{"formula": "hexagonal Sc4InN3", "sg": "P6_3/mmc", "case": "(10-10) surface plane", "xc": "DFT-r2SCAN", "remark": "on (10−10), next to In and Sc", "adsorption energy ΔE_ads of H2 dissociated into neighboring fragments, calculated with r2SCAN [eV]": -0.61}
{"formula": "orthorhombic Cs2Au3Sn", "sg": "Pmma", "case": "(101) surface plane", "xc": "DFT-r2SCAN", "remark": "on (101), next to Au and Cs", "adsorption energy ΔE_ads of H2 dissociated into neighboring fragments, calculated with r2SCAN [eV]": -0.37}